{"compound": "Cu (111), bare", "system": "reaction Co(CO)3(NO) → Co(CO)2(NO)* + CO* at a full inhibitor layer of aniline (bound by aniline → C6H6N* + ½ H2; 5.4 per nm²), 1.48 nm² surface unit cell", "method": "optB88-vdW//r2SCAN+rVV10", "remark": "not checked against measurements; a surface atom is drawn up, over an unknown barrier; an unconfirmed saddle", "apparent activation energy relative to the separated reactants [eV]": 1.76, "ΔE‡ (from the adsorbed state) [eV]": 2.15, "transition-state energy difference between the inhibited and uninhibited surfaces (inhibited − uninhibited, each at its best site) [eV]": 2.20}
{"compound": "bare TiN(100)", "system": "reaction [C6H9]* + RuO4 → [C6H9]O2RuO2* at a full inhibitor layer of 1-hexyne (bound by BuCCH → C6H9* + ½ H2; 5.6 per nm²), 1.78 nm² cell", "method": "optB88-vdW//r2SCAN+rVV10", "remark": "not checked against measurements; its electronic state is in doubt; other bonds change too; the top may be a constrained point on the way into the layer", "apparent activation energy relative to the separated reactants [eV]": -0.57}
{"compound": "bare Ru(0001)", "system": "reaction Rh(acac)3 → C15H20O6Rh* + H* (by C-H scission; Rh(acac)3 = tris(acetylacetonato)rhodium), 1.57 nm² cell, gas at 10 Pa", "method": "transition-state theory on r2SCAN+rVV10", "remark": "this method missed its lab check on sticking probabilities; crowded by its periodic images; the adsorbed molecule has a nearly broken bond; with estimated vibrations", "activation energy for reaction out of the adsorbed state from the Arrhenius equation at 250 °C [eV]": 1.02, "lg(A/s⁻¹) for the forward reaction of the adsorbed reactant, T = 250 °C": 12.9, "log10 of the forward rate constant from the adsorbed state (s⁻¹) at 250 °C": 3.1}
{"compound": "amorphous SiO2 surface with an OH density of 4.1 nm⁻²", "system": "reaction O-[C3H9Si]* + Co(iPr-amd)2 → O-Co(iPr-amd)* + [C3H9Si]iPr-amd (Co(iPr-amd)2 = bis(N,N'-diisopropylacetamidinato)cobalt) at a full inhibitor layer of (dimethylamino)trimethylsilane (bound by SiMe3(NMe2) + H* → SiC3H9* + C2H7N; 2.8 per nm²), in-plane cell area 1.45 nm², pressure of the gas 10 Pa", "method": "transition-state theory on rev-vdW-DF2//r2SCAN+rVV10", "remark": "not checked against measurements; a higher saddle may lie on the way; from a constrained structure, not a true saddle; one patch of a glass that a learned potential made; the slab has a lower form; with estimated vibrations", "log10 of the forward rate constant from the adsorbed state (s⁻¹) at 250 °C": -22.1}
{"compound": "bare W(110)", "system": "reaction Hf(OiPr)4 → Hf(OiPr)3* + OiPr* (Hf(OiPr)4 = tetraisopropoxohafnium) at a full inhibitor layer of aniline (bound by aniline → C6H6N* + ½ H2; 2.7 per nm²), less one molecule per cell,, 1.48 nm² cell, gas at 10 Pa", "method": "transition-state theory on r2SCAN+rVV10", "remark": "not checked against measurements; a lower path may exist; an unconfirmed saddle; with estimated vibrations", "activation energy for reaction out of the adsorbed state from the Arrhenius equation at 250 °C [eV]": 0.17, "lg(A/s⁻¹) for the forward reaction of the adsorbed reactant, T = 250 °C": 13.1, "log10 of the forward rate constant from the adsorbed state (s⁻¹) at 250 °C": 11.4, "log kb (base 10, backward reaction, s⁻¹) at 250 °C": 12.1, "log10(r_fwd / s⁻¹) per site at 250 °C, reverse reaction neglected": 4.1}
{"compound": "amorphous HfO2 surface with an OH density of 6.7 nm⁻²", "system": "reaction [C6H6N]* + ZrCl4 → Cl* + [C6H6N]ZrCl3 at a full inhibitor layer of aniline (bound by aniline + OH* → C6H6N* + H2O; 4.2 per nm²), in-plane cell area 1.19 nm², pressure of the gas 10 Pa", "method": "transition-state theory on r2SCAN+rVV10", "remark": "not checked against measurements; one patch of a glass that a learned potential made; with estimated vibrations", "lg(A/s⁻¹) for the forward reaction of the adsorbed reactant, T = 250 °C": 14.0, "log10 of the forward rate constant from the adsorbed state (s⁻¹) at 250 °C": 0.5}
{"compound": "Mo (110), bare", "system": "H2 adsorbed on a full inhibitor layer of trimethoxy(propyl)silane (bound by Si(nPr)(OMe)3 → SiC5H13O2* + CH2O* + ½ H2; 2.0 per nm²), 1.54 nm² surface unit cell", "method": "transition-state theory on optB88-vdW//r2SCAN+rVV10", "remark": "r2SCAN+rVV10 missed its lab check on layers' densities and losses", "log10 k_des (k_des in s⁻¹) for desorption of the intact molecule at 150 °C": 11.5, "log10 k_des (k_des in s⁻¹) for desorption of the intact molecule at 250 °C": 11.5, "log10 k_des (k_des in s⁻¹) for desorption of the intact molecule at 350 °C": 11.5, "log10 k_des (k_des in s⁻¹) for desorption of the intact molecule at 450 °C": 11.4}
{"compound": "amorphous Si3N4 with 4.3 NH2 and 4.3 NH per nm²", "system": "reaction CCTBA → Co2(CO)5(C6H10)* + CO (CCTBA = dicobalt hexacarbonyl tert-butylacetylene), 1.16 nm² cell", "method": "ωB97M-V//r2SCAN+rVV10", "remark": "not checked against measurements; its edge-sharing tetrahedra may be unusually reactive; its electronic state is in doubt; one patch of a glass that a learned potential made; the reference surface relaxed to a lower form; the slab has a lower form", "reaction energy from the separated reactants to the adsorbed products [eV]": -0.38, "reaction energy including product desorption, relative to the separated reactants [eV]": -0.13, "energy cost of desorbing the volatile by-product [eV]": 0.25}
{"compound": "H-capped silicon (100)-(2×1) surface, one H on each atom of the dimers", "system": "reaction Si-H* + MoO2(acac)2 → Si-MoO2(acac)* + Hacac (MoO2(acac)2 = bis(acetylacetonato)dioxomolybdenum), 2.36 nm² surface unit cell", "method": "rev-vdW-DF2//r2SCAN+rVV10", "remark": "not checked against measurements", "reaction energy from the separated reactants to the adsorbed products [eV]": 0.42, "reaction energy including product desorption, relative to the separated reactants [eV]": 1.00, "energy cost of desorbing the volatile by-product [eV]": 0.57}
{"compound": "amorphous Al2O3 surface with an OH density of 7.2 nm⁻²", "system": "WOCl4 adsorbed on a full inhibitor layer of aniline (bound by aniline + OH* → C6H6N* + H2O; 4.5 per nm²), 1.11 nm² surface unit cell", "method": "transition-state theory on HSE06-D3(BJ)//r2SCAN+rVV10", "remark": "not checked against measurements; its electronic state is in doubt; one patch of a glass that a learned potential made; the slab has a lower form; with estimated vibrations", "log10 k_des (k_des in s⁻¹) for desorption of the intact molecule at 250 °C": 12.8}
{"compound": "non-crystalline RuO2 skin on Ru(0001) carrying 3.8 OH groups per nm² (native oxide of ruthenium, modelled)", "system": "reaction MoCl5 → MoCl4* + Cl* at a full inhibitor layer of aniline (bound by aniline + OH* → C6H6N* + H2O; 3.8 per nm²), less one molecule per cell,, 1.57 nm² surface unit cell", "method": "rev-vdW-DF2//r2SCAN+rVV10", "remark": "not checked against measurements; its electronic state is in doubt; one patch of a glass that a learned potential made", "reaction energy from the separated reactants to the adsorbed products [eV]": -2.51}